Simulation summary

TASK predicts that W4SeTe7 [Pm] has a calculated VBM–CBM gap of 1.0 eV.

evGW0@r²SCAN predicts that SrTi3O7 [P21/m] (-1% uniaxial deformation along [100]) has a calculated VBM–CBM gap of 4.8 eV.

DFT-HSE06 predicts that ScGe2SbTe5 [P3m1] (under biaxial strain of +1% in the (0001) plane) has a calculated direct band gap of 0.701 eV.

DFT (LDA) gives In3GaAl2PN5 [Cm] (remark: doubtful: it includes the strain energy of another functional's geometry) a formation energy of -0.5 eV per atom.

MACE-MPA-0 (machine-learned potential) gives SrCu6F8 [R-3] a mean atomic volume of 13 Å3/atom.

DFT-PBEsol gives Sc4Rh8Zn2InGa [I4/mmm] a density of states within about 0.4 eV of the Fermi energy of 0.341 states/eV per atom.

r²SCAN+rVV10 predicts that Co3RuNi4Si4 [P-1] (remark: doubtful: it includes the strain energy of another functional's geometry) has a ΔE vs. Pm order of 32.17 meV per atom.

r²SCAN+rVV10 gives NiPd4In [Cmmm] a density of states within about 0.2 eV of the Fermi energy of 0.661 states/eV per atom, a DOS spin polarization near EF of -46.10 % and a largest on-site spin moment of 0.859 Bohr magnetons.

DFT-HSE06 predicts that Ba2TiSnO6 [P4/mmm] has a calculated direct band gap of 3.513 eV.

DFT-r2SCAN gives LiBSe2 [I-42d] a CBM effective mass of 0.40 m_e.

LAK gives Au3Cu [Pm-3m] an average Fermi velocity of 9.609 10⁵ m/s.

PET-OMat-S (machine-learned potential) predicts that BaMg2Cd3 [P4/mmm] has a formation energy of -0.2 eV per atom.

DFT-PBEsol gives Y3Ga3Zn2N2 [R-3m] a formation energy of -0.4 eV per atom.

PET-OMat-S (machine-learned potential) predicts that SnPSe [Immm] has a mean atomic volume of 29 Å3/atom.

MACE-MPA-0 (machine-learned potential) predicts that Sn3FeNi12 [P4/mmm] has a G_Hill of 82.70 GPa, a modulus of elasticity (Hill average) of 214.7 GPa, a C11 of 257.5 GPa, a C12 of 134.6 GPa, a C13 of 142.9 GPa and a C33 of 240.6 GPa.

HSE06+D3(BJ) gives C2H6Zn [P21/c] (at a pressure of 2 GPa) a CBM effective mass of 1.64 m_e.

PBEsol+D3 gives ordered Ga0.625Al0.375N [R3m] (remark: doubtful: it includes the strain energy of another functional's geometry) a formation energy of -1.1 eV per atom.

DFT-r2SCAN gives Co3PtCu4 [P2/m] (+1.6% biaxial (001) strain at constant perpendicular cell length) a magnetization M of 0.7 μB per atom.

MACE-MPA-0 (machine-learned potential) gives MnRu4Pb3 [I4/mmm] a ΘD (elastic) of 269.1 K.

r²SCAN+rVV10 gives ReSSe [P63mc] a density of states within about 0.2 eV of the Fermi energy of 0.735 states/eV per atom.

PET-OMat-S (machine-learned potential) gives YCo2Ge2 [I4/mmm] a mean atomic volume of 16 Å3/atom.

DFT-PBEsol predicts that Sr2Au2PAs [P-6m2] has a formation energy of -0.9 eV per atom.

PBEsol+SOC gives Mg3WNi12 [P4/mmm] a calculated VBM–CBM gap of 0.0 eV.

MN15 gives Cd3HgS4 [R3m] (+3% biaxial strain in the (11-20) plane) a calculated direct band gap of 2.529 eV and a median optical transition energy of 7.789 eV.

DFT-PBEsol predicts that TiTaMoCo [Imm2] has a K0 of 204 GPa.

DFT-PBEsol gives Ca2AuO2I [R-3m] (+1.5% biaxial (10-10) strain at constant perpendicular cell length) a median optical transition energy of 6.233 eV, a strain energy Es of 3.394 meV per atom and an average in-plane stress (tensile positive) of 1.866 GPa.

LAK gives SnPtSSe3 [Pm] (remark: doubtful) a CBM effective mass of 0.41 m_e.

DFT-PBEsol gives Fe5Sn2Si [Cmmm] (remark: not the ground state) a formation energy of 0.0 eV per atom.

DFT-r2SCAN gives CrAu3 [P63/mmc] (spins up-down-up-down) a magnetization M of 0.0 μB per atom.

HSE06+D3 gives XeF4 [I4/m] (+1.5% shear strain between [001] and [110]) a mean nearest-neighbour (NN) spacing of 1.949 Å, a minimum first-shell coordination distance d_min of F of 1.949 Å and a maximum distance from F to its first-shell neighbors of 1.949 Å.

vdW-DF-cx gives MgHf2Pt4Zn [R-3m] (+2.4% uniaxial deformation along [0001]) a density of states within about 0.2 eV of the Fermi energy of 0.497 states/eV per atom.

DFT-PBEsol predicts that EuCu2Al [R-3m] has a lowest optical-branch frequency at the BZ center (negative for an imaginary mode) of 85.31 cm-1.